Computed values

AlH3(N(CH3)3) adsorbed on Ir(111) precovered with 3.1 acac per nm², 1.61 nm² cell, acac: acetylacetonate by r2SCAN+rVV10//rev-vdW-DF2 (remark: the same calculation in rev-vdW-DF2 missed its lab check on clean surfaces; a bond is so stretched that an adsorbate may be little more than its pieces; the layer rearranges into a higher form than its reference, and a lower one may exist; an adsorbed state may be short-lived; it may split as it lands; the layer has a lower arrangement that the search missed; the search may have missed a lower arrangement of the layer) -> surface binding energy of the adsorbate, E_b (negative if bound) -4.12 eV
GaEt3 adsorbed on bare In0.5Ga0.5As(110), coverage 0.69 per nm², intact by rev-vdW-DF2//r2SCAN+rVV10 (remark: the same calculation in r2SCAN+rVV10 missed its lab check; the alloy is an ordered stand-in) -> adsorption energy, negative when adsorption is favourable -1.08 eV
hexafluorobutadiene adsorbed on GaN(0001), with OH on three in four of the top Ga atoms and H2O on the rest, coverage 0.95 per nm², intact by r2SCAN+rVV10 (remark: not checked against measurements; the slab has an unscreened polarization field; the surface is metastable, as it has a lower form; at best metastable, as a reacted form is lower in r2SCAN+rVV10) -> adsorption energy, negative when adsorption is favourable -0.51 eV
WOF3 adsorbed on the O-precovered (12.9 nm⁻²), Si-terminated (112) surface of tetragonal WSi2, 1.24 nm² cell by optB88-vdW//rev-vdW-DF2 (remark: the same calculation in rev-vdW-DF2 missed its lab check on clean surfaces; the surface itself rearranges; the layer rearranges into a higher form than its reference, and a lower one may exist; may include a further rebuilding of the surface) -> surface binding energy of the adsorbate, E_b (negative if bound) -1.78 eV
Si2H6 adsorbed on hydroxylated bixbyite In2O3(111), with 3.4 bridging OH per nm², coverage 0.56 per nm², intact by RPBE-D3//r2SCAN+rVV10 (remark: not checked against measurements; at best metastable, as a reacted form is lower in r2SCAN+rVV10; a bond of the surface opens) -> adsorption energy, negative when adsorption is favourable -0.33 eV
adsorbed Rh(CH2CHCH2)(CO)2 on RhAl(110) (mixed Al/Rh termination, CH3 precoverage 5.9 nm⁻²), 1.01 nm² cell by rev-vdW-DF2 (remark: this method missed its lab check on clean surfaces) -> surface binding energy of the adsorbate, E_b (negative if bound) -2.17 eV, change in E_ads with respect to the pristine surface (positive = less strongly bound) 0.79 eV
RuO4 on the bare CoSi2(111) surface, terminated by a complete Si-Co-Si trilayer, coverage 0.91 per nm², intact by r2SCAN+rVV10 (remark: not checked against measurements; partly dissociated, with a bond stretched by over 18%; at best metastable, as a reacted form is lower in r2SCAN+rVV10; a bond of the surface opens) -> adsorption energy, negative when adsorption is favourable -7.10 eV
Cu(hfac)(cod) adsorbed on Al/Cu-terminated η2-CuAl(001) (axes b < c < a), cod: 1,5-cyclooctadiene, hfac: hexafluoroacetylacetonate by RPBE//rev-vdW-DF2 (remark: the same calculation in rev-vdW-DF2 missed its lab check; an adsorbed state has a lower form, perhaps behind a barrier; some starts fell apart, so it may be short-lived) -> surface binding energy of the adsorbate, E_b (negative if bound) -1.13 eV, formation energy E_f with respect to solid copper and gaseous CH4, H2O, HF and H2 19.77 eV
ZnEt2 adsorbed on hydroxylated MgO(111), with 13.1 bridging OH per nm², coverage 1.09 per nm², intact by rev-vdW-DF2//r2SCAN+rVV10 (remark: not checked against measurements) -> adsorption energy, negative when adsorption is favourable -0.48 eV
SiH3N(CH3)2 adsorbed on Co/Si-terminated CoSi(100) precovered with 13.7 Si per nm², 1.17 nm² cell by optB88-vdW//rev-vdW-DF2 (remark: the same calculation in rev-vdW-DF2 missed its lab check on clean surfaces) -> surface binding energy of the adsorbate, E_b (negative if bound) -1.00 eV
Ta(NtBu)(NEt2)3 adsorbed on 4H-SiC(0001), with one H on each top Si atom, coverage 0.64 per nm², intact by ωB97M-V//r2SCAN+rVV10 (remark: not checked against measurements) -> adsorption energy, negative when adsorption is favourable -1.00 eV
CoCp2 adsorbed on amorphous HfO2 with 6.7 F per nm², coverage 0.84 per nm², intact by HSE06-D3//r2SCAN+rVV10 (remark: not checked against measurements; one small patch, and a learned potential made the glass; the surface is metastable, as it has a lower form) -> adsorption energy, negative when adsorption is favourable -1.27 eV
OH adsorbed on GaAs(100)-(2×2), ending in As-S pairs, coverage 0.78 per nm², intact by r2SCAN+rVV10 (remark: not checked against measurements; a self-trapped state could be lower; the gap nearly closes, so it's sensitive to the cell and method; a bond of the surface opens) -> adsorption energy, negative when adsorption is favourable -2.14 eV
HF adsorbed on Si-terminated PtSi(011) (axes b < a < c) with 5.1 F per nm² adsorbed beforehand, 1.58 nm² cell by r2SCAN+rVV10//rev-vdW-DF2 (remark: the same calculation in rev-vdW-DF2 missed its lab check on clean surfaces) -> surface binding energy of the adsorbate, E_b (negative if bound) -0.31 eV, change in E_ads with respect to the pristine surface (positive = less strongly bound) -0.05 eV
CH3OH on PF3-precovered Mo(110) (3.6 PF3/nm²), 1.12 nm² cell by RPBE//rev-vdW-DF2 (remark: the same calculation in rev-vdW-DF2 missed its lab check on clean surfaces) -> surface binding energy of the adsorbate, E_b (negative if bound) -0.43 eV, change in E_ads with respect to the pristine surface (positive = less strongly bound) -0.16 eV
SiMe3(NMe2) adsorbed on α-cristobalite SiO2(101) with 4.9 Si-H per nm², coverage 0.61 per nm², intact by rev-vdW-DF2//r2SCAN+rVV10 (remark: not checked against measurements) -> adsorption energy, negative when adsorption is favourable -0.39 eV
EtOH adsorbed on AlN(0001), with three F for every four top Al atoms, coverage 1.00 per nm², intact by r2SCAN+rVV10 (remark: not checked against measurements; the slab has an unscreened polarization field; a bond of the surface opens) -> adsorption energy, negative when adsorption is favourable -2.62 eV
MeOH adsorbed on bare WC(0001), ending in W, coverage 1.14 per nm², intact by rev-vdW-DF2 (remark: the same calculation in r2SCAN+rVV10 missed its lab check) -> adsorption energy, negative when adsorption is favourable -0.91 eV
Al(CH3)3 adsorbed on the Rh(111) surface with 1.9 preadsorbed acetylacetonate ligands per nm², 1.57 nm² cell, acac: acetylacetonate by optB88-vdW//rev-vdW-DF2 (remark: the same calculation in rev-vdW-DF2 missed its lab check on clean surfaces; an adsorbed state may be short-lived) -> surface binding energy of the adsorbate, E_b (negative if bound) -1.90 eV
SiHMe3 adsorbed on fluorinated anatase TiO2(101), with 5.2 terminal F and 5.2 bridging F per nm², coverage 0.86 per nm², intact by rev-vdW-DF2//r2SCAN+rVV10 (remark: not checked against measurements; at best metastable, as a reacted form is lower in r2SCAN+rVV10) -> adsorption energy, negative when adsorption is favourable -0.29 eV
RuF5 on Ru(0001) with 15.7 preadsorbed Zn atoms per nm², 1.02 nm² cell by r2SCAN+rVV10//rev-vdW-DF2 (remark: the same calculation in rev-vdW-DF2 missed its lab check on clean surfaces; an adsorbed state may be short-lived; it may split as it lands) -> surface binding energy of the adsorbate, E_b (negative if bound) -3.39 eV, change in E_ads with respect to the pristine surface (positive = less strongly bound) 1.53 eV
atomic Cl adsorbed on Si-terminated Mo3Si(110) precovered with 5.9 O per nm², 1.35 nm² cell by RPBE//rev-vdW-DF2 (remark: the same calculation in rev-vdW-DF2 missed its lab check on clean surfaces) -> surface binding energy of the adsorbate, E_b (negative if bound) -2.94 eV, change in E_ads with respect to the pristine surface (positive = less strongly bound) -0.07 eV
MoCl5 on an isolated monolayer of WSe2, coverage 0.66 per nm², intact by r2SCAN+rVV10 (remark: not checked against measurements; the gap nearly closes, so it's sensitive to the cell and method) -> adsorption energy, negative when adsorption is favourable -0.57 eV
CH3I on Si-terminated Mo5Si3(110) by optB88-vdW//rev-vdW-DF2 (remark: the same calculation in rev-vdW-DF2 missed its lab check) -> surface binding energy of the adsorbate, E_b (negative if bound) -0.90 eV, reaction energy to form it from the gases CH4, HI and H2 -0.27 eV
AlCl3/RuAl(100) (Al-terminated, Al precoverage 14.9 nm⁻²), 1.07 nm² cell by r2SCAN+rVV10//rev-vdW-DF2 (remark: the same calculation in rev-vdW-DF2 missed its lab check on clean surfaces; the layer is metastable) -> surface binding energy of the adsorbate, E_b (negative if bound) -1.73 eV, change in E_ads with respect to the pristine surface (positive = less strongly bound) 0.93 eV
EtOH adsorbed on Ge(100)-(2×1), with one SH and one H on each dimer, and every SH on the same side of the row, coverage 0.78 per nm², intact by rev-vdW-DF2//r2SCAN+rVV10 (remark: not checked against measurements) -> adsorption energy, negative when adsorption is favourable -0.50 eV
CO adsorbate on the Si termination of HfSi(210) (axis convention b < c < a) by RPBE//rev-vdW-DF2 (remark: the same calculation in rev-vdW-DF2 missed its lab check) -> surface binding energy of the adsorbate, E_b (negative if bound) -0.83 eV, reaction energy to form it from the gases CH4, H2O and H2 1.89 eV
Ti(CH3)Cl3 adsorbed on Al-terminated γ-TiAl(110) precovered with 6.6 C2H5 per nm², 1.37 nm² cell by RPBE//rev-vdW-DF2 (remark: the same calculation in rev-vdW-DF2 missed its lab check on clean surfaces; the surface itself rearranges; an adsorbed state may be short-lived; may include a further rebuilding of the surface) -> surface binding energy of the adsorbate, E_b (negative if bound) 0.27 eV
SiCl4 adsorbed on Si-terminated IrSi(011) (axes b < a < c) with 7.6 Cl per nm² adsorbed beforehand, 1.57 nm² cell by RPBE//rev-vdW-DF2 (remark: the same calculation in rev-vdW-DF2 missed its lab check on clean surfaces) -> surface binding energy of the adsorbate, E_b (negative if bound) 0.18 eV, change in E_ads with respect to the pristine surface (positive = less strongly bound) -0.10 eV
acetic acid adsorbed on Si(111), with one F on each top Si atom, coverage 0.87 per nm², intact by HSE06-D3//r2SCAN+rVV10 (remark: not checked against measurements; an idealized termination) -> adsorption energy, negative when adsorption is favourable -0.51 eV
Ni(dmap)2 adsorbed on Al/Ni-terminated NiAl(110) precovered with 4.9 Al(CH3) per nm², 1.64 nm² cell, dmap: 1-dimethylamino-2-propoxide by rev-vdW-DF2 (remark: this method missed its lab check on clean surfaces; the layer rearranges into a higher form than its reference, and a lower one may exist; an adsorbed state may be short-lived) -> surface binding energy of the adsorbate, E_b (negative if bound) -1.12 eV, change in E_ads with respect to the pristine surface (positive = less strongly bound) 0.91 eV
RuCp2 adsorbed on bare NiO(100), coverage 0.73 per nm², intact by r2SCAN+rVV10 (remark: not checked against measurements; no Hubbard U) -> adsorption energy, negative when adsorption is favourable -0.82 eV